First-principles data

At the r²SCAN+U level, NbCrF6 in I4/mmm shows an average spin moment per Cr atom including induced moments of 4 Bohr magnetons and an average spin moment per Nb atom including induced moments of 1 Bohr magnetons. At the DFT-r2SCAN level, GaIn4La5 in P4/mmm shows a spectral width of the indefinite-permittivity range of 0.00 eV and an average interband ε₂ between 800 and 2500 nm of 41. At the DFT-r2SCAN level, TaVMn2Fe2Ge2 in P-4m2 shows a mean atoms-in-molecules (AIM) charge on Ta of 0.78 e, a mean atoms-in-molecules (AIM) charge on V of 0.80 e, a mean atoms-in-molecules (AIM) charge on Mn of 0.21 e, a mean atoms-in-molecules (AIM) charge on Fe of -0.12 e and a mean atoms-in-molecules (AIM) charge on Ge of -0.89 e. According to DFT-r2SCAN, InPt3Pd3 in P6_3/m has a mean atoms-in-molecules (AIM) charge on Pd of 0.01 e, a mean atoms-in-molecules (AIM) charge on Pt of -0.37 e and a mean atoms-in-molecules (AIM) charge on In of 1.07 e. According to DFT-r2SCAN, the 121Sb Mössbauer spectrum of Ni7VSb2As2 in I4/mmm has a Sb Mössbauer isomer shift with respect to InSb of -0.55 mm/s, an eQV_zz(Sb) of -2.05 mm/s, a Vzz at the Sb nucleus of 4.68 ×10²¹ V/m² and a ηQ(Sb) of 0.00. According to r²SCAN + SOC, Zn2Pt9Fe in P4/mmm has a MAE/V of 0.75 MJ/m³ and a magnetic anisotropy ΔE of 0.83 meV per magnetic atom. According to r²SCAN+U, CaFe2Sb2P6O24 in R-3 has a G-modulus of 53.4 GPa, an E of 129 GPa, a Poisson ratio (ν) of 0.21, a density ρ of 3.61 g cm⁻³, a bulk modulus B of 70.0 GPa and an A^U of 0.48. At the r²SCAN+rVV10 level, CsMnP in P4/nmm shows an abs(CQ) for Mn of 24.7 MHz, a highest nuclear quadrupole resonance frequency of manganese of 7.42 MHz, a Vzz at the P nucleus of -0.21 ×10²¹ V/m² and a ηQ(P) of 0.00. According to DFT-r2SCAN, Pd2La2Ca in P4/mbm has an Im ε_inter at ħω = 0.5 eV of 59, an Im ε_inter at ħω = 0.75 eV of 45, an Im ε_inter at ħω = 1 eV of 39, an Im ε_inter at ħω = 1.25 eV of 27, an Im ε_inter at ħω = 1.5 eV of 18 and an Im ε_inter at ħω = 2 eV of 15. According to r²SCAN+rVV10, C20H16ClNO in P-1 has a number of electrons in occupied 2p states per N atom of 3.7, an occupied N 2p band center relative to the valence band maximum of -5.54 eV, a number of electrons in occupied 3p states per Cl atom of 5.1 and an occupied Cl 3p band center relative to the valence band maximum of -3.70 eV. According to DFT-r2SCAN, Al3GaAu4Ca2 in P-4m2 has a Ca 3d projected DOS at the Fermi level (states/eV per Ca atom) of 0.42, an Au 5d projected DOS at the Fermi level (states/eV per Au atom) of 0.089, a Ga 4s projected DOS at the Fermi level (states/eV per Ga atom) of 0.037, a Ga 4p projected DOS at the Fermi level (states/eV per Ga atom) of 0.45 and an Al 3p projected DOS at the Fermi level (states/eV per Al atom) of 0.50. At the DFT-r2SCAN level, NbAlBaO5 in C2/c shows an E(VB) − E(VB−1) of 0.07 eV.